DFT results

GGA-PBE predicts that YScInN3 (Imm2) (biaxially strained by -1% in the (100) plane) has a cell parameter a of 3.311 Å, a cell length b of 3.363 Å and a cell length c of 14.03 Å.